tetragonal CHN, at a pressure of 1.5 GPa; vdW-DF-C09; volume: 10.4 Å³ per atom
CdIn2SnO6 (R-3); r2SCAN; shear modulus (Hill average): 60.94 GPa; Young's modulus (Hill average): 159.9 GPa; elastic constant C11: 262.0 GPa; elastic constant C12: 128.6 GPa; elastic constant C13: 79.52 GPa
Ba<sub>2</sub>I<sub>2</sub>SSe (#5); PBEsol+D3; volume: 35.3 Å³ per atom
AlAs<sub>5</sub>Ga<sub>4</sub> (#44); r2SCAN; volume: 22.8 Å³ per atom
Cl<sub>6</sub>LiMo (#148); PBEsol (remark: without LO-TO splitting); highest zone-center phonon: 362 cm⁻¹
InSe (indium(II) selenide) (#58), in the InS lattice; LC-ωPBE; calculated band gap: 5.51 eV; vs lab value: unstrained InSe (phase not stated): band gap = 1.26 eV (direct)
Pd4InGaAl4 (C2/m); PBEsol (remark: without LO-TO splitting); highest zone-center phonon: 334 cm⁻¹
P (R-3m); r2SCAN+D3(BJ); calculated band gap: 2.55 eV; vs lab value: P (A17, Cmce): band gap = 0.3 eV